crystal; case; functional; mean Born effective charge of Tm [e]; mean Born effective charge of Zr [e]; mean Born effective charge of O [e]
polar o-ZrO2 with 6.25% of the cations replaced by Tm and 1.56% of the O sites left vacant as compensation; fully relaxed, single Zr30Tm2O63 SQS; r2SCAN+rVV10; 3.92; 5.34; -2.67